Calculations on an O atom (neighbours Zn at 1.96 Å (which has 4 O), Ga at 1.97 Å (4 O), Zn at 2.12 Å (3 O), In at 2.32 Å (4 O); 3.11 Å from the defect) at an O vacancy (charge +1; the missing O was bonded to 1 In and 3 Zn; nearest metals In at 1.9 Å, Zn at 2.3 Å, Zn at 2.3 Å, Zn at 2.5 Å and Ga at 3.8 Å) in amorphous InGaZnO4 with a low mass density of 5.24 g cm⁻³ with HSE06 on r²SCAN geometries (remark: not checked against measurements; a learned potential made the glass; this form is never the stable one in HSE06) yield a Fermi contact coupling A_iso of ¹⁷O of -126 MHz, a principal ¹⁷O HFCC (smallest in magnitude) of -109 MHz, a ¹⁷O hyperfine tensor eigenvalue of second-largest magnitude of -110 MHz and a principal ¹⁷O HFCC (largest in magnitude) of -158 MHz.